First-principles data

At the DFT (LDA) level, La substituting for Ti in Ti2C in Fd-3m (1 in 32) shows a N(E) within ~0.4 eV of EF of 0.578 states/eV per atom.
According to DFT-PBEsol, SrPd2Ga3 in P6/mmm has a bulk modulus B of 95 GPa.
At the DFT-HSE06 level, tetragonal Ba-Pt-Zn compound BaPt2Zn4 in P4_2/mnm shows a N(E) within ~0.4 eV of EF of 0.238 states/eV per atom.
According to DD-r2SCANH, a neutral Sc-on-Y antisite (site 1 of 2) in Y2ScAlN4 in I-4 (40-atom cell) has a calculated widest band gap in the vicinity of the Fermi level of 3.738 eV and a calculated highest occupied to lowest unoccupied eigenvalue gap of 3.738 eV.
According to optB88-vdW, tetragonal Ti-Al compound TiAl3 in I4/mmm has a N(E) within ~0.4 eV of EF of 0.390 states/eV per atom.
According to SevenNet-0 (machine-learned potential), tetragonal BiYSb4O8BrCl in I4mm has an average volume per atom of 16.8 Å3/atom.
According to DFT-r2SCAN, a neutral Hf vacancy defect (Vac_Hf) in monoclinic hafnium tungsten titanium oxide Hf2WTiO8 in C2 (36-atom supercell, referenced to the pure elements) (remark: doubtful) has a defect formation energy of 3.81 eV.
At the r2SCAN+D4 level, a neutral Au vacancy defect (Vac_Au) in orthorhombic Ba-Au-Cu compound Ba2AuCu in Amm2 (24-atom supercell, referenced to the pure elements) (remark: doubtful: it includes the strain energy of another functional's geometry) shows a defect formation energy of 1.86 eV.